Simulation summary

amorphous Ga-Zn oxide (Ga:Zn = 5:1), Ga atom (bonded to 4 O at 1.80 to 1.89 Å) (the lower in coupling of 2 such), defect-free, quenched sample 2
functional: r²SCAN with semicore states
remark: such values missed their lab check; a learned potential made the glass
quadrupole interaction constant C_Q of the ⁷¹Ga nucleus: -18.4 MHz

reduced-density amorphous InGaZnO4 (ρ = 5.24 g cm⁻³), Ga atom (bonded to 5 O; 2.37 Å from the defect) at interstitial H (charge -1; as a hydroxyl; nearest metals Ga at 2.4 Å, Zn at 2.5 Å, Ga at 3.1 Å, Ga at 3.6 Å and Zn at 3.6 Å)
functional: LAK on r²SCAN geometries
remark: such values missed their lab check; a learned potential made the glass; it may ionize in a larger cell; metals trap two of the electrons, and in HSE06 such forms are almost never as stable as charge +1; includes a lasting rearrangement of the glass; the sign means little, as η is near 1
quadrupole interaction constant C_Q of the ⁷¹Ga nucleus: 10.7 MHz

amorphous Ga2O3, Ga atom (bonded to 6 O; 3.83 Å from the defect) at an O vacancy (charge +2; the missing O was bonded to 4 Ga; nearest metals Ga at 2.1 Å, Ga at 2.2 Å, Ga at 2.3 Å, Ga at 2.4 Å and Ga at 3.3 Å)
functional: r2SCAN
remark: such values missed their lab check; a learned potential made the glass
quadrupole interaction constant C_Q of the ⁷¹Ga nucleus: -14.7 MHz
η (EFG): 0.25

a-InGaZnO (In:Ga:Zn = 2:1:1), Ga atom (bonded to 4 O; 2.96 Å from the defect) at interstitial H (charge -1; as a hydroxyl; nearest metals Zn at 2.5 Å, Zn at 2.6 Å, Ga at 2.7 Å, In at 2.8 Å and Ga at 3.0 Å)
functional: r2SCAN
remark: such values missed their lab check; a learned potential made the glass; the structure isn't a minimum in HSE06; metals trap two of the electrons, and in HSE06 such forms are almost never as stable as charge +1; includes a lasting rearrangement of the glass
quadrupole interaction constant C_Q of the ⁷¹Ga nucleus: 11.8 MHz
η (EFG): 0.34

amorphous In-Ga-Zn oxide (In:Ga:Zn = 1:1:4), Ga atom (bonded to 4 O at 1.84 to 1.87 Å), defect-free, quenched sample 4
functional: r²SCAN with semicore states
remark: such values missed their lab check; a learned potential made the glass
quadrupole interaction constant C_Q of the ⁷¹Ga nucleus: 8.8 MHz

amorphous InGaO_x (In/Ga = 3/1), Ga atom (bonded to 5 O; 3.43 Å from the defect) at interstitial H (charge +1; as a hydroxyl; nearest metals In at 2.7 Å, In at 2.8 Å, In at 2.8 Å, In at 3.0 Å and In at 3.0 Å)
functional: HSE06 on r²SCAN geometries
remark: such values missed their lab check; a learned potential made the glass; includes a lasting rearrangement of the glass; the sign means little, as η is near 1
quadrupole interaction constant C_Q of the ⁷¹Ga nucleus: -16.3 MHz

a-InGaZnO (In:Ga:Zn = 1:3:6), Ga atom (bonded to 4 O; 3.28 Å from the defect) at interstitial H (charge -1; as a hydroxyl; nearest metals Zn at 2.5 Å, Zn at 2.6 Å, In at 2.7 Å, Ga at 3.0 Å and Zn at 3.0 Å)
functional: r2SCAN
remark: such values missed their lab check; a learned potential made the glass; it may ionize in a larger cell; metals trap two of the electrons, and in HSE06 such forms are almost never as stable as charge +1; includes a lasting rearrangement of the glass
quadrupole interaction constant C_Q of the ⁷¹Ga nucleus: 19.1 MHz
η (EFG): 0.49

amorphous InGaO_x (In/Ga = 1/1), Ga atom (bonded to 4 O; 3.65 Å from the defect) at an O vacancy holding two H (charge 0; as two H on metals; the missing O was bonded to 2 In and 1 Ga; nearest metals Ga at 1.9 Å, In at 2.1 Å, In at 2.2 Å, Ga at 3.6 Å and In at 3.7 Å)
functional: HSE06 on r²SCAN geometries
remark: such values missed their lab check; a learned potential made the glass
quadrupole interaction constant C_Q of the ⁷¹Ga nucleus: -18.9 MHz

amorphous In-Ga-Zn oxide (In:Ga:Zn = 1:2:1), Ga atom (bonded to 4 O; 3.63 Å from the defect) at interstitial H (charge -1; as H on metal; nearest metals Zn at 1.5 Å, Ga at 2.1 Å, In at 3.3 Å, Zn at 3.4 Å and Ga at 3.5 Å)
functional: HSE06 on r²SCAN geometries
remark: such values missed their lab check; a learned potential made the glass; usually not the lowest form at this charge; includes a lasting rearrangement of the glass
quadrupole interaction constant C_Q of the ⁷¹Ga nucleus: 16.3 MHz

amorphous In-Ga-Zn oxide (In:Ga:Zn = 3:1:2), Ga atom (bonded to 5 O at 1.85 to 2.06 Å), defect-free, quenched sample 7
functional: LAK on r²SCAN geometries
remark: such values missed their lab check; a learned potential made the glass
quadrupole interaction constant C_Q of the ⁷¹Ga nucleus: -11.2 MHz

amorphous InGaO_x (In/Ga = 1/2), Ga atom (with a share of the trapped electrons; neighbours O at 1.87, 1.90 and 1.97 Å; nearest metal In at 2.75 Å; 1.62 Å from the defect) at an O vacancy (charge 0; the missing O was bonded to 2 In and 1 Ga; nearest metals Ga at 1.6 Å, In at 1.9 Å, In at 2.4 Å, Ga at 3.0 Å and Ga at 3.4 Å)
functional: HSE06 on r²SCAN geometries
remark: such values missed their lab check; a learned potential made the glass
quadrupole interaction constant C_Q of the ⁷¹Ga nucleus: 23.3 MHz
η (EFG): 0.63

a-InGaZnO (In:Ga:Zn = 3:2:1), Ga atom (bonded to 4 O at 1.79 to 1.90 Å) (the lower in coupling of 2 such), no defects, quench #1
functional: LAK on r²SCAN geometries
remark: such values missed their lab check; a learned potential made the glass
quadrupole interaction constant C_Q of the ⁷¹Ga nucleus: -19.2 MHz

a-InGaZnO (In:Ga:Zn = 2:1:2), Ga atom (bonded to 4 O at 1.82 to 1.87 Å), no defects, quench #2
functional: r2SCAN
remark: such values missed their lab check; a learned potential made the glass
quadrupole interaction constant C_Q of the ⁷¹Ga nucleus: 9.9 MHz
η (EFG): 0.25

amorphous In-Ga-Zn oxide (In:Ga:Zn = 2:2:1), Ga atom (bonded to 5 O at 1.87 to 1.96 Å), defect-free, quenched sample 1
functional: LAK on r²SCAN geometries
remark: such values missed their lab check; a learned potential made the glass
quadrupole interaction constant C_Q of the ⁷¹Ga nucleus: 20.0 MHz

a-InGaZnO (In:Ga:Zn = 5:1:6), Ga atom (bonded to 5 O; 3.08 Å from the defect) at interstitial H (charge -1; as H on metal; nearest metals Zn at 1.6 Å, In at 2.0 Å, Zn at 3.0 Å, Ga at 3.1 Å and Zn at 3.2 Å)
functional: LAK on r²SCAN geometries
remark: such values missed their lab check; a learned potential made the glass; usually not the lowest form at this charge; the sign means little, as η is near 1
quadrupole interaction constant C_Q of the ⁷¹Ga nucleus: -14.2 MHz

a-InGaZnO (In:Ga:Zn = 1:4:1), Ga atom (bonded to 5 O; to 6 O without the defect; 3.82 Å from the defect) at an O vacancy holding one H (charge -1; as H on metal; the missing O was bonded to 3 Ga; nearest metals Ga at 1.8 Å, Ga at 2.0 Å, Ga at 2.3 Å, In at 2.8 Å and Ga at 2.9 Å)
functional: r2SCAN
remark: such values missed their lab check; a learned potential made the glass; metals trap two of the electrons, and in HSE06 such forms are almost never as stable as charge +1; includes a lasting rearrangement of the glass
quadrupole interaction constant C_Q of the ⁷¹Ga nucleus: 10.0 MHz
η (EFG): 0.89

amorphous GaZnO_x (Ga/Zn = 2/1), Ga atom (bonded to 4 O; 3.27 Å from the defect) at an O vacancy (charge +2; the missing O was bonded to 3 Ga; nearest metals Ga at 2.2 Å, Ga at 2.2 Å, Ga at 2.8 Å, Ga at 3.3 Å and Zn at 3.4 Å)
functional: r2SCAN
remark: such values missed their lab check; a learned potential made the glass; includes a lasting rearrangement of the glass
quadrupole interaction constant C_Q of the ⁷¹Ga nucleus: 19.1 MHz
η (EFG): 0.66

amorphous GaZnO_x (Ga/Zn = 1/1), Ga atom (bonded to 4 O; 2.31 Å from the defect) at interstitial H (charge -1; as a hydroxyl; nearest metals Ga at 2.3 Å, Zn at 2.5 Å, Zn at 2.8 Å, Zn at 2.9 Å and Zn at 3.0 Å)
functional: LAK on r²SCAN geometries
remark: such values missed their lab check; a learned potential made the glass; metals trap two of the electrons, and in HSE06 such forms are almost never as stable as charge +1; includes a lasting rearrangement of the glass; the sign means little, as η is near 1
quadrupole interaction constant C_Q of the ⁷¹Ga nucleus: -12.3 MHz

a-InGaZnO (In:Ga:Zn = 1:3:2), Ga atom (bonded to 4 O; 2.95 Å from the defect) at an O vacancy holding one H (charge +1; as H on metal; the missing O was bonded to 2 Ga and 1 Zn; nearest metals Ga at 1.7 Å, Zn at 1.9 Å, Ga at 2.1 Å, Ga at 2.9 Å and In at 3.5 Å)
functional: LAK on r²SCAN geometries
remark: such values missed their lab check; a learned potential made the glass
quadrupole interaction constant C_Q of the ⁷¹Ga nucleus: 10.6 MHz

a-InGaZnO (In:Ga:Zn = 4:1:1), Ga atom (bonded to 5 O; 3.75 Å from the defect) at interstitial H (charge -1; as a hydroxyl; nearest metals Zn at 2.3 Å, In at 2.5 Å, In at 2.6 Å, In at 2.6 Å and In at 2.8 Å)
functional: LAK on r²SCAN geometries
remark: such values missed their lab check; a learned potential made the glass; it may ionize in a larger cell; metals trap two of the electrons, and in HSE06 such forms are almost never as stable as charge +1
quadrupole interaction constant C_Q of the ⁷¹Ga nucleus: -20.8 MHz

a-InGaZnO (In:Ga:Zn = 2:3:1), Ga atom (bonded to 5 O at 1.90 to 1.97 Å), no defects, quench #1
functional: r²SCAN with semicore states
remark: such values missed their lab check; a learned potential made the glass
quadrupole interaction constant C_Q of the ⁷¹Ga nucleus: -14.9 MHz